Simulation summary

Calculations on a C atom (bonded to 3 H and C; one of 3 alike) of intact adsorbed tBuNH2 on a-HfO$_{2}$ functionalized with OH at 6.7 groups/nm² (surface coverage 0.84 nm⁻²) with HSE06 ΔSCF on r2SCAN+rVV10 geometries (remark: not checked against measurements; one small patch, and a learned potential made the glass) yield a core-level C 1s binding-energy shift (relative to C bonded to 3 H and C in gaseous tBuNH2) of -0.80 eV.